* tetragonal GeO2, complex of substitutional Ga on the Ge site and substitutional Ga on the Ge site, charge 0, spin 1, about Cs symmetry, nucleus: Ge with 6 O at 1.82 to 1.93 Å, 1.93 Å from the atom with the most spin: PBEsol on HSE06 geometries (remark: not a gapped ground state in this method) nuclear quadrupole coupling constant CQ of ⁷³Ge 17.4 MHz, site spin magnetisation (Voronoi-cell integration) -0.007 electrons